1. film of BiNb on amorphous ZrO2: r2SCAN with HSE06 band edges (remark: a learned potential made the glass; doubtful) hole barrier 3.55 eV
2. monolayer GaS in contact with RuO2 (110): r2SCAN+rVV10 unrelaxed work of separation 0.345 J/m², spacing 2.43 Å, work function of the contact 5.48 eV, change of vacuum level on adding the sheet -0.0794 eV
3. Cd4TeSe3 in Pmm2: HSE06 theoretical least direct gap 1.28 eV, theoretical band gap with spin-orbit coupling 1.14 eV
4. P4/mmm Sr2Nb5O9 (001) grown on Pbcn AlTaO4 (010): r2SCAN+rVV10 (remark: this method failed a lab check: work of separation) work of separation 1.22 J/m²
5. I-42m Zr3GeO8 (001) grown on Fd-3m C (100): r2SCAN+rVV10 work of separation 3.05 J/m², shortest distance across 1.39 Å, interface dipole -0.901 eV
6. P21/c MoO2 (010) grown on P-3m1 ZrS2 (0001): r2SCAN+rVV10 (remark: this method failed a lab check: work of separation) work of separation 0.177 J/m²
7. amorphous Ta2O5/4H-SiC interface: r2SCAN with hybrid band edges (remark: a learned potential made the glass; this method failed a lab check: barrier for electrons) electron barrier 0.463 eV
8. GaGeTe/BiOBr van der Waals heterostructure: r2SCAN+rVV10 with HSE06 band edges (remark: this method failed a lab check: barrier for holes) hole barrier from the lower sheet into the upper -2.59 eV